formula; space group; case; method; remark; energy of formation [eV]
Ti2SiGe; C2/m; neutral Si-on-Ge antisite, under +2.4% of biaxial strain in the (001) plane (on the ordered crystal's own axes), 36-atom cell, from the pure elements; PBE; -; -0.20
GeSi5N8; R-3m; neutral Si vacancy (4-fold site), 28-atom cell, from the pure elements; RPBE; doubtful: it includes the strain energy of another functional's geometry; 9.35
In2CN; R-3m; neutral C vacancy, 28-atom cell, chemical potentials of the pure elements; SevenNet-l3i5 (machine-learned potential); -; -4.12
BaSrTi2O6; I4mm; neutral O vacancy (6-fold site), 40-atom cell, from the pure elements; optB88-vdW; doubtful: it includes the strain energy of another functional's geometry; 5.61
ordered Mg0.5Zn0.5O; P3m1; neutral O vacancy (next to 4 Mg), 32-atom cell, chemical potentials of the pure elements; PBE; doubtful: it includes the strain energy of another functional's geometry; 5.83
NbTi3O8; Cmmm; neutral Ti vacancy (site 1 of 2), 24-atom cell, chemical potentials of the pure elements; LDA; doubtful: it includes the strain energy of another functional's geometry; 10.36
beta-Si3N4; -; neutral N vacancy (site 1 of 2), supercell size: 28 atoms, chemical potential limit: N-rich; PBEsol; -; 5.48
GeSiCSn; P3m1; neutral Ge-on-Si antisite, 36-atom cell, from the pure elements; PBE+D3(BJ); doubtful: it includes the strain energy of another functional's geometry; 0.41
Si4Ge3C; P-42m; neutral Ge vacancy (site 2 of 2), 32-atom supercell at -3% equibiaxial strain parallel to (001), pure elements as reservoirs; PBEsol; doubtful; 0.98
Mg6SnAs; Amm2; neutral Mg vacancy (next to 10 Mg and 2 Sn), 32-atom cell, chemical potentials of the pure elements; PET-OMAD-S (machine-learned potential); -; 0.22
Sc3Al2GaN6; R3; neutral N vacancy (site 2 of 4), 24-atom cell, chemical potentials of the pure elements; PBE; -; 4.10
Sb4S3Se3; Pm; neutral Sb vacancy (next to 3 S and 3 Se), 40-atom cell, from the pure elements; PET-MAD-S 1.6+D3(BJ) (machine-learned potential); -; 2.47
ordered Ba0.5Sr0.5Si2; I-4m2; neutral Sr vacancy, 30-atom cell, chemical potentials of the pure elements; PET-MAD-S 1.6 (machine-learned potential); -; 3.34
ordered InSe0.625S0.375; Pm; neutral Se vacancy (site 1 of 5), 32-atom cell, chemical potentials of the pure elements; PBE+D3(BJ); -; 2.26
Ga2AlAs2Sb; P3m1; neutral interstitial Al, 24-atom cell, chemical potentials of the pure elements; rSCAN; doubtful: it includes the strain energy of another functional's geometry; 2.28
RbCd4As3; R-3m; neutral Cd-on-As antisite defect (8-fold site), 32-atom cell, chemical potentials of the pure elements; WC; doubtful: it includes the strain energy of another functional's geometry; 1.03